Calculated properties

With HSE06 on r2SCAN geometries, we obtain for an O atom (bonded to 1 In, 1 Ga and 1 Zn; 3.71 Å from the defect) at an O vacancy (charge 0; the missing O was bonded to 3 In; nearest metals In at 1.7 Å, In at 2.1 Å, In at 2.4 Å, Ga at 2.9 Å and Ga at 3.5 Å) in amorphous InGaZnO4 (cooled at 3 K/ps) (remark: such values missed their lab check; a learned potential made the glass) a quadrupole coupling C_Q of ¹⁷O of -4.41 MHz.